Ti6Co2Pt in Immm | r2SCAN | Fermi-level density of states g(E_F) in the presence of SOC: 0.87 per eV per atom | binding energy per atom relative to free atoms (SOC included): 5.07 eV per atom
BeC4O4·4H2O in #63 | r2SCAN+rVV10 | ΔH_f: -1.06 eV per atom